{"compound": "I4/mmm Ba4As2O(001) on F-43m CdSe(110)", "method": "r²SCAN+rVV10 with HSE06 band edges", "VBO (Ba4As2O relative to CdSe) [eV]": 1.06, "CBO (Ba4As2O relative to CdSe) [eV]": 0.799}
{"compound": "film of P-42_1m BaSe3(100) on Fd-3m La2Zr2O7(110), coincidence cell 2", "method": "r²SCAN+rVV10 with HSE06 band edges", "VBO (BaSe3 relative to La2Zr2O7) [eV]": 2.13, "CBO (BaSe3 relative to La2Zr2O7) [eV]": -1.56}